{"formula": "CuZn₂GaTe₄", "sg": "I4̄2m, #121", "case": "(100)-plane biaxial strain: +1.6%, cell clamped out of plane", "xc": "optB88-vdW", "calculated E_gap [eV]": 0.31}
{"formula": "Cu2ZnSnSe4", "sg": "I-42m", "case": "-2.4% uniaxial strain along [110]", "xc": "GAM", "lowest ω_opt(Γ) (< 0 if imaginary) [cm^-1]": 53.16}
{"formula": "Pt3Ag", "sg": "Cmmm", "xc": "HSE06 hybrid DFT", "E_f [eV/atom]": -0.04}
{"formula": "K2Pt3Te4", "sg": "Fmmm", "xc": "sX-LDA", "calculated E_gap [eV]": 0.95}